Computed values

Compound & Space group & System & Functional & Remark & Calculated band gap Eg [eV] & measured \\
\hline
CaCd2S3 (calcium cadmium sulfide) & Imm2 & - & HSE06 & - & 2.95 & - \\
Mg3MoN4 (magnesium molybdenum nitride) & Pmn21 & - & G0W0 with spin-orbit coupling & - & 4.72 & - \\
PdGeF6 & R-3 & - & r²SCAN & - & 2.52 & - \\
alpha-LiAlO2 & R-3m & - & HSE06 & - & 8.47 & - \\
CaTeO4 & Pbcn & - & HSE06 & - & 4.49 & - \\
NaInNb(PO4)3 & R-3 & - & an optimally tuned hybrid with spin-orbit coupling & - & 6.32 & - \\
CdZnTeS & R3m & start: r²SCAN & GW (G0W0 from r2SCAN) & - & 1.84 & - \\
Y4InN3 (yttrium indium nitride) & Cmcm & - & r²SCAN & - & 0.00 & - \\
MgCdZn2S4 (magnesium cadmium zinc sulfide) & I-42m & - & DD-RSH-CAM with spin-orbit coupling & - & 3.93 & - \\
TlAs3O8 & C2/c & - & HSE06 & - & 5.09 & - \\
Tm3CrO6 (thulium chromium oxide) & R-3 & - & HSE06 & 4f levels left out & 4.89 & - \\
Ti2SnO6 & P-31m & - & an optimally tuned hybrid with spin-orbit coupling & - & 3.69 & - \\
SrBi2O6 (strontium bismuth oxide) & P-31m & - & HSE06 & - & 2.76 & optical gap 2.0 eV (diffuse reflectance) \\
ilmenite NaBiO3 & R-3 & - & DD-r2SCANH with spin-orbit coupling & - & 3.59 & band gap 2.53 eV \\
NaGd4S5 (sodium gadolinium sulfide) & Immm & - & r²SCAN & - & 0.00 & - \\
YInSn2 intermetallic & Cmmm & - & r²SCAN & - & 0.00 & - \\
Rb4SnS4 (rubidium tin sulfide) & P-43n & - & HSE06 & - & 3.59 & - \\
Ti3PbO (titanium lead oxide) & Cmcm & - & revTPSS & - & 0.00 & - \\
Rb5AsS4Br2 & Amm2 & - & DD-RSH-CAM with spin-orbit coupling & - & 5.30 & - \\
CsAlS2 (cesium aluminum sulfide) & C2/c & - & HSE06 & - & 4.25 & - \\
BaZn2O3 (barium zinc oxide) & Cmc21 & - & HSE06 & - & 3.59 & - \\
Sm6Ge3Se14 & P3 & - & HSE06 & 4f levels left out & 1.71 & - \\
CuV5O12 (copper vanadium oxide) & C2 & - & r2SCAN+U & - & 0.55 & - \\
Cd2SiS4 & I-4 & - & TASK & - & 3.58 & - \\